compound, space group, case, theory, result
Si2GeO6, "C222, No. 21", "(001) plane strained biaxially by +2.25%, remaining dimensions unchanged", PBEsol, mean distance to the nearest neighbour 1.646 Å; shortest distance from Ge to its first shell of neighbours 1.747 Å; longest distance from Ge to its first shell of neighbours 1.747 Å
Ta2O5, "Pmmn, No. 59", "(100) plane strained biaxially by +1.5%, remaining dimensions unchanged", PBE, mean distance to the nearest neighbour 1.916 Å; shortest distance from O to its first shell of neighbours 1.861 Å; longest distance from O to its first shell of neighbours 2.261 Å
ZrSnS4, -, "sheet, +1% biaxial strain in its plane", PBE, mean distance to the nearest neighbour 2.582 Å; height between the outermost atoms 2.903 Å; shortest distance from S to its first shell of neighbours 2.576 Å; longest distance from S to its first shell of neighbours 2.659 Å
rutile TiO2, "P42/mnm, No. 136", "(001) plane strained biaxially by +3.6%, remaining dimensions unchanged", PBEsol, mean distance to the nearest neighbour 1.958 Å; shortest distance from Ti to its first shell of neighbours 1.958 Å; longest distance from Ti to its first shell of neighbours 2.073 Å